Calculated properties

## zinc telluride, Cd_Zn, 1 in 16
PBE results
theoretical maximum gap around the Fermi energy: 1.019 eV
theoretical E_gap (HOMO-LUMO): 1.019 eV
experiment: undoped ZnTe (F-43m): band gap 2.26 eV (bulk)

## AlPb (1 0 0) surface in #12, 10.6 Å film
PBEsol results
mean density of states in a window of roughly ±0.2 eV centred on E_F: 0.597 states/eV per atom

## CdNiCl4 in #12
rVV10 results
magnetic moment: 0.33 μB/atom

## ordered Mg0.4Zn0.6O in #44, Ag_Mg, 1 in 6
PBE results
net μ_spin per cell: 1 μ_B
highest spin moment of any atom: 0.279 μ_B